Compound  Space group  System  Theory  Calculated minimum vertical band gap [eV]
Sb3AlSe2S2Te2  Cm  -  M05-2X  3.297
KBiO2  C2/c, no. 15  biaxial ε∥ = +2%, (010) plane  PBEsol  1.675
SnZrBr6  R-3  -  HSE06  2.735
YAlSe3  R3m, no. 160  constrained to the BiAlSe3 lattice  HSE06+D3  2.821